First-principles data

## pristine Si(100) in the p(2×2) buckled-dimer reconstruction after an uptake of 1.7 Br atoms nm⁻², recoil ejection of SiBr from the surface, kick along the outward normal to the group SiBr as a whole, which has 3 Si-Si bonds to the surface and whose Si lies 2.08 Å below the highest atom, 1.18 nm² cell at 0 K
RPBE on r2SCAN geometries results
remark: the same calculation in r2SCAN missed its lab check on differences between elements' cohesive energies
energy cost of removing a neutral SiBr group with both fragment and surface held rigid: 5.12 eV

## amorphous HfO2 with 6.7 OH per nm², then modified (OH replaced by Cl: 5.0 per nm²), recoil ejection of HfCl from the surface, kick along the outward normal to the group HfCl as a whole, which has 3 Hf-O and 2 Hf-Cl bonds to the surface and whose Hf lies 2.36 Å below the highest atom, 1.19 nm² cell at 0 K
PBEsol on r2SCAN geometries results
remark: not checked against measurements; a learned potential made the glass
energy cost of removing a neutral HfCl group with both fragment and surface held rigid: 18.92 eV